First-principles data

Task: estimate the hybrid DFT (HSE06) result for PoO2 in #61.
Answer: formation energy from the elements -0.92 eV atom⁻¹
Measurements on PoO2 (Fm-3m) find a formation enthalpy of -60 kcal/mol (298 K).